{"compound": "monoclinic CdSiSe3", "space_group": "Cm", "system": "at 1.5 gigapascals", "method": "HSE06@PBE", "computed band gap [eV]": 0.99}